Simulation summary

r²SCAN+rVV10 gives a shorted capacitor of wurtzite Al0.67Sc0.33N (0001) on Pt(111) and under W-ended WN(0001) (8 cation planes thick, ordered alloy with zigzag chains of the rarer cation, fcc Pt and NiAs-type WN strained to fit the film, abrupt single-domain model, polarized toward the top interface, planes counted from the interface that the polarization points away from) (remark: not checked against measurements) an average Bader charge of the cations in cation plane 7 of 2.23 e and an average Bader charge of the cations in cation plane 8 of 2.10 e.